crystal, system, method, remark, quadrupole coupling C_Q of ¹⁷O [MHz]
"amorphous multicomponent oxide with In, Ga and Zn cations in a mole ratio of 1:2:1", "O atom (bonded to 1 In and 2 Ga at 1.86 to 2.24 Å), non-defective cell, melt-quench realization 2", HSE06 on r²SCAN geometries, such values missed their lab check; a learned potential made the glass, 4.87